DFT results

Compound	Space group	System	Theory	Remark	Result
cubic Mo	Im-3m, no. 229	pair of substitutional Cl and S atoms on the Mo sublattice, 108-site supercell, 3.09 Å apart, on lattice sites 3.15 Å apart, sharing no host neighbours	PBEsol on rescaled r²SCAN geometries	the same calculation in r2SCAN missed its lab check on indium's pairs in Cu and Ag	binding energy (positive if they attract) 0.525 eV
clean Al(110) surface after addition of 17.8 F/nm²	-	recoil ejection of F from the surface, kick along the outward normal to the F atom, which has 2 F-Al bonds to the surface and is outermost, 0.90 nm² cell at 0 K	RPBE on r²SCAN geometries	the same calculation in r2SCAN missed its lab check on differences between elements' cohesive energies	frozen-atom removal energy (to take neutral F far away with every atom frozen) 7.38 eV
cubic Ru	Fm-3m, no. 225	in biaxial tension in (111), equal strains in the plane, free along its normal	r2SCAN	run without spin, though a magnetic state lies lower at the highest stress; past the first instability in r2SCAN	volume change (at 15% biaxial strain) 21.5 %; volume change (at 16% biaxial strain) 22.1 %
cubic AlRu	Pm-3m, no. 221	vacancy-assisted Os migration, on Ru's site, paired with a vacancy of Ru	optB86b-vdW on r²SCAN geometries	not checked against measurements	solute-vacancy binding energy (positive if they attract) 0.00 eV
amorphous InGaZnO4 generated with a cooling rate of 3 K/ps	-	O atom (neighbours Ga at 1.80 Å (which has 2 O), Ga at 1.87 Å (4 O), In at 2.24 Å (6 O); 2.74 Å from the defect) at an O vacancy holding one H (charge 0; as H on metal; the missing O was bonded to 2 In and 1 Ga; nearest metals Ga at 1.7 Å, In at 2.0 Å, In at 2.4 Å, Ga at 3.3 Å and Zn at 3.4 Å)	r2SCAN	not checked against measurements; a learned potential made the glass; it may ionize in a larger cell; this form is never the stable one in HSE06	isotropic ¹⁷O hyperfine coupling -17.0 MHz; principal ¹⁷O hyperfine value (smallest in size) -5.3 MHz; principal ¹⁷O hyperfine value (middle in size) -5.6 MHz; principal ¹⁷O hyperfine value (largest in size) -40.1 MHz
hydroxylated β-Ga2O3(010), with 5.8 terminal OH and 5.8 bridging OH per nm²	-	Cl atom (in Cl3Ti; bonded to Ti; one of 2 alike) of the adsorbed product of the step O-H* + TiCl4 → O-TiCl3* + HCl, coverage 0.73 per nm²	r²SCAN ΔSCF on r²SCAN+rVV10 geometries	its lab check passed, but had no case like this; the product may have lower forms	core-level Cl 2p3/2 binding energy (from the vacuum level of the adsorbate-free surface, calibrated to one measured line) 203.56 eV
*(CH3)2NNH2 → *CH3N(CH2)NH2 + *H on CH2CHCH2*-precovered Rh(111), 3.0 CH2CHCH2* nm⁻²	-	1.01 nm² cell	harmonic transition-state theory on r²SCAN+rVV10//rev-vdW-DF2	the same calculation in rev-vdW-DF2 missed its lab check on clean surfaces' barriers; the barrier may be too high, as the path starts above the reactants' lowest state; the layer rearranges into a higher form than its reference, and a lower one may exist; any barrier to entering the layer is left out; the slab's lower magnetic state isn't used; may be too fast, as any rise to the separated fragments isn't counted	log10 of the reaction probability per collision from the gas (300 °C, if the layer doesn't block it) -2.4
α-cristobalite SiO2(101) surface with 4.9 single silanol groups per nm²	-	band of the umbrella of CH3 bonded to C (mixed with the wag of CH2 bonded to C and O; 2 modes per cell) at the reacting site after the step O-H* + SiMe3(OEt) → O-SiMe2(OEt)* + CH4, 1.6 nm² cell	r²SCAN+rVV10	not checked against measurements; the product may have lower forms	infrared intensity (per cell, field normal to the surface) 0.8 km/mol
monoclinic HfO2	P2_1/c, no. 14	(Cu_i–Ba_Hf) defect complex, charge 0, spin 1/2, about C1 symmetry, nucleus: Cu with 4 O at 1.90 to 1.93 Å and 2 Hf at 2.55 to 2.56 Å, part of the defect and with the most spin	HSE06	transition-metal guests' couplings missed their lab check; much of the isotropic part may be the PAW potential's error; the orbital term is left out, and may be large	isotropic ⁶³Cu hyperfine coupling a -380 MHz
hydroxylated α-Al2O3(0001) surface with 15.3 bridging OH groups per nm²	-	C atom (in C5O5W; bonded to O and W; C-O 1.15 Å, C-W 1.96 Å) of the adsorbed product of the step W(CO)6 → W(CO)5* + CO, coverage 0.73 per nm²	r²SCAN+rVV10	the product may have lower forms	height above the adsorbate-free surface's top heavy atom 4.5 Å
exchange reaction NbHCl4(g) + SiH4(g) → NbH2Cl3(g) + SiH3Cl(g)	-	-	PW6B95-D3(BJ)//ωB97X-D3(BJ)	not checked against measurements	reaction enthalpy at 298 K 48.8 kJ/mol
ordered Hf0.5Zr0.5O2	Pc, no. 7	(Y_Hf–F_O) defect complex, polar orthorhombic phase, Hf and Zr in alternate (001) planes, charge -1, spin 1/2, on the O site with 1 Hf and 2 Zr at a mean 2.11 Å, about C1 symmetry, nucleus: O with 2 Zr at 2.03 to 2.22 Å, 1 Hf at 2.11 Å and 1 Y at 3.00 Å, 2.22 Å from the atom with the most spin	r²SCAN on HSE06 geometries	this charge is never the stable one	quadrupole coupling eQVzz/h of ¹⁷O 1.30 MHz; net spin on the atom (in its Voronoi cell) 0.055 electrons